First-principles data

Ru-for-Ni substitution at the CSL interface of NiAl(110) and WC-type TaN(0001) (Ta-terminated), areal solute density 1/1.51 nm⁻², commensurate 13:20 surface cells, θ = 16.1°, ε(TaN) = 1.5%, -0.6% by PBEsol (remark: the same calculation in r2SCAN missed its lab check; an idealized interface, with no sites tried inside the TaN; the conductor would break within itself first) -> Rice-Wang ΔW_sep per solute, solute retained on the cleaved TaN surface (< 0 embrittling) 1.17 eV
hydroxylated (0001) surface of α-Al2O3 with a bridging OH density of 15.3 nm⁻², F atom (in a molecule with no bond to the surface; bonded to Cl; accepting 2 H bonds from O; one of 2 alike) of intact adsorbed ClF3, surface coverage 0.73 nm⁻² by PBEsol ΔSCF on r2SCAN+rVV10 geometries (remark: its lab check passed, but had no case like this; less sure, as electrons probably drifted into a level that the hole pulls down) -> binding energy E_b of the fluorine 1s level with respect to the vacuum level of the surface without adsorbates (calibrated to one measured line) 689.38 eV
molybdenite (MoS2) [P63/mmc], Cl_S–O_S complex, 2H polytype, at the measured lattice, charge 0, Cs symmetry, local vibrational mode: the highest of 3, mainly a stretch of Mo-O by r2SCAN -> fractional contribution of the defect's oxygen atom to the kinetic energy of the mode 0.82, fraction of the mode's kinetic energy on a Mo atom 2.02 Å from the defect's O atom 0.10, tilt of the defect O atom's oscillation direction away from the c-axis 39 °
3C-SiC(001) (2×1), H-covered apart from the site, reaction H2O(g) → OH* + H* (dissociative adsorption) at the two atoms of one dimer (bare Si and bare Si), 1.52 nm² surface cell by HSE06-D3(BJ)//r2SCAN+rVV10 (remark: not checked against measurements) -> adsorption energy before reaction (negative if bound) -1.30 eV, reaction energy relative to the separated reactants -3.98 eV
single Cl adatom on clean TaC(100) by r2SCAN+rVV10 -> shortest distance to an Ta atom at the transition state of the lowest-barrier hop 2.79 Å, transition-state height above the clean surface's topmost atom, for the lowest-barrier hop 2.24 Å, atoms-in-molecules (AIM) charge at the saddle point of the minimum-barrier hop -0.69 e, magnitude of the Hirshfeld atomic spin population N↑ − N↓ of the adatom at the easiest hop's saddle point 0.00 Bohr magnetons
OsSi [Pm-3m], C_i–V_Os complex by RPBE + defect scattering theory (remark: not checked against measurements; spin-orbit coupling would change it) -> residual resistivity per atomic percent in the dilute limit 18.0 μΩ cm per at.%
α-cristobalite SiO2(101) with 4.9 NH2 per nm², reaction N-H* + BCl3 → N-BCl2* + HCl (first ligand exchange), 1.63 nm² cell by transition-state theory on rev-vdW-DF2//r2SCAN+rVV10 (remark: r2SCAN+rVV10 missed its lab check on barriers; the products lie above the transition state; the surface is metastable, as it has a lower form) -> log_10 k(100 °C) for barrier crossing by the adsorbed reactant (k in s⁻¹) 4.9, log_10 k(200 °C) for barrier crossing by the adsorbed reactant (k in s⁻¹) 6.6, log_10 k(300 °C) for barrier crossing by the adsorbed reactant (k in s⁻¹) 7.7, log_10 k(400 °C) for barrier crossing by the adsorbed reactant (k in s⁻¹) 8.5
reaction Al(CH3)2Cl* → Al(CH3)Cl* + CH3* on Al-terminated γ-TiAl(110) precovered with 8.8 CH3 per nm², surface cell area 1.37 nm² by rev-vdW-DF2 (remark: this method missed its lab check on clean surfaces' barriers; the layer has a lower arrangement that the search missed; the barrier may be too high, as the path starts above the reactants' lowest state; the saddle has no imaginary mode on a rigid slab; the surface itself rearranges; counts from the reactant's rearranged layer; the top may be too high, as its layer is in a higher form than the reactant's; the search may have missed a lower arrangement of the layer; may include a further rebuilding of the surface; the layer is metastable; DFT didn't follow the whole path; it binds differently on the clean surface) -> transition-state destabilisation relative to the clean surface, both energies referenced to the gas (positive = less stable) 1.37 eV